HfRh4Ga3 (P4/mmm), neutral Ga vacancy (site 3 of 3), 32-atom cell, from the pure elements by r2SCAN-L (remark: doubtful: it includes the strain energy of another functional's geometry) => defect formation energy 1.07 eV
Mg3Sn5O8 (Pm, no. 6), neutral tin-site vacancy (site 4 of 5), 32-atom supercell, referenced to the pure elements by PBEsol+D3(BJ) (remark: doubtful: it includes the strain energy of another functional's geometry) => defect formation energy 2.57 eV